Simulation summary

Calculations on VRh2Zn (P4/mmm) with r²SCAN yield a Fermi-level DOS projected onto V 3d orbitals (per eV per V atom) of 1.05, a Fermi-level DOS projected onto Rh 4d orbitals (per eV per Rh atom) of 0.43 and a Fermi-level DOS projected onto Zn 3d orbitals (per eV per Zn atom) of 0.010.
Calculations on Fe3Ni13 (P-6m2) with r²SCAN yield a Fermi-level DOS projected onto Fe 3d orbitals (per eV per Fe atom) of 0.30 and a Fermi-level DOS projected onto Ni 3d orbitals (per eV per Ni atom) of 0.72.
Calculations on Ta6CrRu (I4/mmm) with r²SCAN yield a Fermi-level DOS projected onto Ta 5d orbitals (per eV per Ta atom) of 0.48, a Fermi-level DOS projected onto Cr 3d orbitals (per eV per Cr atom) of 0.66 and a Fermi-level DOS projected onto Ru 4d orbitals (per eV per Ru atom) of 0.21.
Calculations on La2MgGaS5 (Cmc2_1) with r²SCAN yield a Fermi-level DOS projected onto La 5d orbitals (per eV per La atom) of 0.37, a Fermi-level DOS projected onto La 4f orbitals (per eV per La atom) of 0.12, a Fermi-level DOS projected onto Ga 4s orbitals (per eV per Ga atom) of 0.24, a Fermi-level DOS projected onto Ga 4p orbitals (per eV per Ga atom) of 0.12 and a Fermi-level DOS projected onto S 3p orbitals (per eV per S atom) of 0.043.
Calculations on Hf2SnC (R3m) with r²SCAN yield a Fermi-level DOS projected onto Hf 5d orbitals (per eV per Hf atom) of 0.47, a Fermi-level DOS projected onto Sn 5s orbitals (per eV per Sn atom) of 0.019, a Fermi-level DOS projected onto Sn 5p orbitals (per eV per Sn atom) of 0.20 and a Fermi-level DOS projected onto C 2p orbitals (per eV per C atom) of 0.050.
Calculations on Ag2CoCr2S6 (C2/m) with r²SCAN yield a Fermi-level DOS projected onto Ag 4d orbitals (per eV per Ag atom) of 0.007, a Fermi-level DOS projected onto Co 3d orbitals (per eV per Co atom) of 0.027, a Fermi-level DOS projected onto Cr 3d orbitals (per eV per Cr atom) of 0.10 and a Fermi-level DOS projected onto S 3p orbitals (per eV per S atom) of 0.076.
With r2SCAN+rVV10, we obtain for Rb3Ac2PaTe6 (C2/m) a Fermi-level DOS projected onto Ac 6d orbitals (per eV per Ac atom) of 0.60, a Fermi-level DOS projected onto Ac 5f orbitals (per eV per Ac atom) of 0.032, a Fermi-level DOS projected onto Pa 6d orbitals (per eV per Pa atom) of 0.44, a Fermi-level DOS projected onto Pa 5f orbitals (per eV per Pa atom) of 3.23, a Fermi-level DOS projected onto Te 5s orbitals (per eV per Te atom) of 0.004 and a Fermi-level DOS projected onto Te 5p orbitals (per eV per Te atom) of 0.049.
Calculations on MnNiCuZn (F-43m) with r²SCAN yield a Fermi-level DOS projected onto Mn 3d orbitals (per eV per Mn atom) of 0.42, a Fermi-level DOS projected onto Ni 3d orbitals (per eV per Ni atom) of 0.62, a Fermi-level DOS projected onto Cu 3d orbitals (per eV per Cu atom) of 0.12 and a Fermi-level DOS projected onto Zn 3d orbitals (per eV per Zn atom) of 0.010.